{"compound": "Zn₄RhY", "space_group": "F4̄3m", "system": "La incorporated on the Y sublattice, substitution level 1/4", "method": "DD-RSH-CAM", "theoretical electronic gap between occupied and empty levels [eV]": 0.181}
{"compound": "BaPd2GaSb", "space_group": "P4/nmm", "system": "(100) surface, 4.6 Å film", "method": "LDA", "E_vac − E_F [eV]": 3.02}
{"compound": "AlPt₃", "space_group": "Pm3̄m", "system": "Mo incorporated on the Al sublattice, substitution level 1/8", "method": "MACE-MPA-0 (machine-learned potential)", "substitution energy [eV]": 1.39}
{"compound": "InBP2", "space_group": "P3m1", "system": "Cd substituting for In (site 1 of 2), 1 in 8", "method": "r2SCAN", "cell parameter a [angstrom]": 3.612, "c [angstrom]": 12.72, "average of the 4 shortest interatomic distances from the doping site [angstrom]": 2.454, "atomic volume change ΔΩ/Ω_0 [%]": -1.231}
{"compound": "IrAgGe2", "space_group": "Pmn21", "method": "MACE-MPA-0 (machine-learned potential)", "shear modulus (VRH average) [GPa]": 37.66, "isotropic Young's modulus in the Voigt–Reuss–Hill (VRH) scheme [GPa]": 102.1, "Poisson's ratio (Voigt–Reuss–Hill average)": 0.355, "polycrystalline longitudinal elastic wave velocity v_l [km/s]": 3.943, "aggregate shear-wave velocity V_S [km/s]": 1.868, "Debye temperature Θ_D from the average sound velocity [K]": 242.7}
{"compound": "Na₂KCs₃P₃H₃", "space_group": "R3", "method": "PBEsol", "average volume per atom [Å³ per atom]": 27.6}
{"compound": "AuZr", "space_group": "P4/mmm", "system": "Pt incorporated on the Au sublattice, substitution level 1/16", "method": "OFR2", "remark": "doubtful: it includes the strain energy of another functional's geometry", "substitution energy [eV]": -0.77}
{"compound": "Ga3Bi2SbSe6Te3", "space_group": "P31m", "method": "rev-vdW-DF2", "remark": "doubtful: the cell and its end members may not have kept one structure", "excess enthalpy over a mechanical mixture of P3m1 GaSbSe₂Te and P3m1 GaBiSe₂Te [meV per atom]": -0.416}
{"compound": "cesium lead bromide", "space_group": "Cmcm", "method": "HISS+SOC", "theoretical E_gap [eV]": 3.08}
{"compound": "Al₃Ru₅Ta₂", "space_group": "P1̄", "system": "neutral Al-on-Ta antisite defect, periodic cell with 30 atoms", "method": "r2SCAN+SOC", "DOS within ~0.4 eV of E_F [states/eV per atom]": 0.427}
{"compound": "permingeatite (Cu₃SbSe₄)", "system": "Pb incorporated on the Cu sublattice (site 2 of 2), 16.7% Pb substitution", "method": "optB88-vdW", "DOS within ~0.4 eV of E_F [states/eV per atom]": 0.553}
{"compound": "ScLiSi₂O₆ pyroxene", "space_group": "C2/c", "system": "(001) slab, 7.5 Å slab", "method": "HSE06", "theoretical E_gap [eV]": 4.18}